First-principles data

According to r2SCAN, HfNbFeSi2 [C2/m, monoclinic] has a C46 of 4.0 GPa.

According to r2SCAN, Ni2Pt5B4 [C2/m] has a rigidity modulus of 55.2 GPa, an elastic modulus (E) of 147 GPa, a lateral contraction ratio ν of 0.33, a theoretical density of 14.8 g/cm3, a bulk modulus of elasticity of 115 GPa and an A^U of 3.5.

At the r²SCAN+U level, NiIrAsO6 [P-31c, trigonal] shows a μ_Ni of 1.70 Bohr magnetons, a μ_Ir of -0.72 Bohr magnetons and a μ_O of -0.11 Bohr magnetons.

At the r²SCAN + SOC level, Fe3Sn [Pm-3m, cubic] shows a mL(Fe) with spins along the a direction of 0.057 Bohr magnetons.